Compound  Space group  Theory  Imaginary part of the dielectric constant due to interband transitions at 3 eV  Imaginary part of the dielectric constant due to interband transitions at 5 eV
BNi  P2₁2₁2₁  r2SCAN  11  7.6
HfIrAl  Cmcm  r2SCAN  11  11